First-principles data

triclinic CaCrO3 in P-1 | r2SCAN+U | minimum Cr–O interatomic distance 1.85 Å | minimum Ca–O interatomic distance 2.25 Å
monoclinic Re2PCl13 in P2_1/m | r2SCAN+rVV10 | m_e* 17.00 mₑ